First-principles data

We ran DFT-r2SCAN on Ge$_4$MoSi$_4$Ti$_2$W (space group C222) and found that its a-axis lattice constant is 8.525 Å, its unit cell dimension b is 8.643 Å, its c is 4.747 Å, its ρ$_{calc}$ is 7.391 g/cm^3 and its average nearest-neighbour interatomic distance is 2.542 Å.
We ran DFT-r2SCAN on KLuO2 (space group P63/mmc) (on the lattice of KYO2) and found that its average nearest-neighbour interatomic distance is 2.418 Å and its mean bond length between the Lu site and its 6 nearest neighbours is 2.286 Å.
We ran DFT-PBEsol on Hf$_2$Nb$_3$S$_{12}$V$_3$ (space group P1) and found that its ΔE$_f$ is -1.1 eV/atom.
When As$_2$Ga$_4$InSb$_3$ (space group R3m) is calculated with DFT-HSE06, the ΔE$_f$ is -0.3 eV/atom.
When CoNi$_2$PtSi$_2$ (space group P4mm) (on the lattice of PtPdNi2Si2) is calculated with rev-vdW-DF2+SOC, the net spin moment is 0.0 μB per atom.
When MnP-type ruthenium monophosphide is calculated with DFT-PBEsol, the calculated energy gap is 0.0 eV.
We ran DFT-PBEsol on CNV$_2$ (space group P$\bar{6}$m2) and found that its polycrystalline shear wave velocity is 4.501 km s⁻¹ and its Debye temperature Θ$_D$ from the average sound velocity is 696.7 K.
When AlN$_3$W (space group Ama2) is calculated with DFT-r2SCAN, the ρ$_{calc}$ is 6.258 g/cm^3, the average nearest-neighbour interatomic distance is 1.822 Å, the a-axis lattice constant is 3.258 Å, the c is 5.423 Å and the mean bond length between the Al site and its 6 nearest neighbours is 2.308 Å.
We ran DFT-HSE06 on Ag$_2$CuLu$_3$O$_6$ (space group C2/m) and found that its calculated energy gap is 3.4 eV.
We ran RPA@r2SCAN on B$_4$GaN$_4$Sb (space group Imm2) and found that its ΔE$_f$ is -0.2 eV/atom.
When BeHgZn₂Te₄ (space group I-4, no. 82) is calculated with PET-OMat-S (machine-learned potential), the isotropic shear modulus μ (Hill approximation) is 22.09 GPa, the E$_{VRH}$ is 56.68 GPa, the C$_{11}$ is 62.86 GPa, the C$_{12}$ is 33.54 GPa, the C$_{13}$ is 34.16 GPa and the C$_{33}$ is 61.74 GPa.
We ran MACE-MPA-0 (machine-learned potential) on InGaAl2N4 (space group Amm2) (-1% biaxial strain in the (001) plane) and found that its ΔE vs. the undeformed cell is 1.699 meV/atom and its avg. in-plane stress (+ = tension) is -2.259 GPa.
We ran r2SCAN+rVV10 on stannous telluride (space group Pnma) (at 2 GPa) and found that its lowest optical-branch frequency at the BZ center (negative for an imaginary mode) is 23.03 1/cm.
We ran DFT-HSE06 on AlNbRh$_2$ (space group P4/mmm) and found that its electronic DOS in a window of about ±0.2 eV centered on the Fermi energy is 0.417 states/eV per atom, its mean Fermi velocity ⟨v$_F$⟩ is 7.225 10⁵ m/s, its isotropic shear modulus μ (Hill approximation) is 115.8 GPa, its E$_{VRH}$ is 298.5 GPa, its C$_{11}$ is 405.5 GPa and its C$_{12}$ is 135.5 GPa.
We ran HSE06+D3(BJ) on Mo$_2$S$_5$TeW (space group P3m1) and found that its atomic volume is 17 Å^3/atom.
When sodium orthophosphate (space group I$\bar{4}$2m) is calculated with AFQMC, the cohesive energy (E$_{coh}$) is 4.591 eV/atom. In experiments on Na3PO4 (P-421c), the cohesive energy is 3550.7 kJ/mol (298 K).